[r²SCAN] radium technetium hydride RaTcH9 (P6_3/mmc): electron mass m* in the basal (ab) plane = 2.2 m₀, electron effective mass along c = 0.67 m₀